When Bi1 O3 Y1 in R-3 is calculated with r2SCAN meta-GGA, the average phonon frequency of the Y atoms is 189 cm-1, the average phonon frequency of the Bi atoms is 105 cm-1 and the average phonon frequency of the O atoms is 353 cm-1.

When Ba1 O4 P1 Rb1 in Pnma is calculated with r2SCAN meta-GGA, the average phonon frequency of the Rb atoms is 98 cm-1, the average phonon frequency of the Ba atoms is 100 cm-1, the average phonon frequency of the P atoms is 631 cm-1 and the average phonon frequency of the O atoms is 461 cm-1.

When BaMnB2O5 in P21/c is calculated with r2SCAN+U, the average phonon frequency of the Ba atoms is 103 cm-1, the average phonon frequency of the Mn atoms is 201 cm-1, the average phonon frequency of the B atoms is 893 cm-1 and the average phonon frequency of the O atoms is 484 cm-1.

When Ga1 In1 S2 Se1 in Cmc21 is calculated with r2SCAN+rVV10, the average phonon frequency of the In atoms is 116 cm-1, the average phonon frequency of the Ga atoms is 180 cm-1, the average phonon frequency of the Se atoms is 151 cm-1 and the average phonon frequency of the S atoms is 247 cm-1.